Simulation summary

With r²SCAN, we obtain for Y3P2S in Immm, #71 a real part of the dielectric function at 633 nm of 6.7 and an imaginary part of the dielectric function at 633 nm of 1.8.
With r2SCAN+rVV10, we obtain for RhCoTe4 in P2/m, #10 an imaginary part of the interband dielectric function at 0.5 eV of 34, an imaginary part of the interband dielectric function at 0.75 eV of 26, an imaginary part of the interband dielectric function at 1 eV of 26, an imaginary part of the interband dielectric function at 1.25 eV of 21, an imaginary part of the interband dielectric function at 1.5 eV of 18 and an imaginary part of the interband dielectric function at 2 eV of 20.
Calculations on CaNi9Si2 in I41/amd with r²SCAN yield a formation energy from the elements of -0.35 eV atom⁻¹.
With r²SCAN, we obtain for SrCaCuGe2Si in Fmmm a Cu–Si nearest-neighbor distance of 2.25 Å, a Cu–Ge nearest-neighbor distance of 2.36 Å, a Ca–Ge nearest-neighbor distance of 3.23 Å and a Sr–Ge nearest-neighbor distance of 3.31 Å.
Calculations on TiBaSe2S in P4/mmm, #123 with r2SCAN+rVV10 yield a bulk elastic modulus of 72 GPa.
With r²SCAN, we obtain for SnPd12Mn3 in P4/mmm, #123 a ⟨V_Bader⟩(Mn) of 10.9 Å^3, a ⟨V_Bader⟩(Pd) of 16.2 Å^3 and a ⟨V_Bader⟩(Sn) of 15.2 Å^3.
Calculations on Ti3Si2 in P4/mbm with r²SCAN yield an average net Bader charge per Ti atom of 1.10 e and an average net Bader charge per Si atom of -1.65 e.
With r²SCAN, we obtain for Co3Fe in Fm-3m, #225 an average net Bader charge per Fe atom of 0.25 e and an average net Bader charge per Co atom of -0.08 e.
Calculations on PtCoP in F-43m, #216 with r²SCAN yield a formation energy from the elements of -0.41 eV atom⁻¹.
Calculations on Ni2CuAsO6 in R3, #146 with HSE yield a calculated electronic band gap of 1.34 eV.
With r²SCAN, we obtain for LiBa2AlC4N8 in P2_12_12_1, #19 an elastic constant C44 of 24.7 GPa, an elastic constant C55 of 20.1 GPa and an elastic constant C66 of 24.7 GPa.
With r2SCAN+rVV10, we obtain for TcBaLi2Cl8 in P-1, #2 a T_N of 17 K, a mean-field critical temperature of 26 K, a Curie-Weiss temperature θ_CW of -26 K, a spin-wave bandwidth of 4.5 meV, a maximum spin-wave velocity of 3.1 km/s and a lowest magnon velocity of 1.6 km/s.